Calculated properties

[GGA-PBEsol] Ba6Os2N6O in R-3, neutral H in an interstitial position, supercell of 30 atoms: maximum displacement of a host atom from its unrelaxed position = 0.036 angstrom
[GGA-PBEsol] Sc-Pt-Ag-Cu compound Sc4Pt2AgCu in R-3m, neutral Sc-on-Pt antisite defect, supercell of 32 atoms: density of states within about 0.4 eV of the Fermi energy = 0.830 states/eV per atom
[SOGGA] La-Zn-Al compound La2Zn5Al3 in P-4m2, neutral vacant Al site (4-fold site), supercell of 40 atoms: density of states within about 0.4 eV of the Fermi energy = 0.520 states/eV per atom
[r2SCAN meta-GGA] scandium chromium copper carbide Sc4CrCuC4 in Cm: theoretical density = 4.172 g/cc, average nearest-neighbour interatomic distance = 2.021 angstrom, a-axis lattice constant = 10.39 angstrom, b-axis length = 4.663 angstrom, c lattice constant = 6.461 angstrom, conventional unit-cell parameter β = 119.2 degrees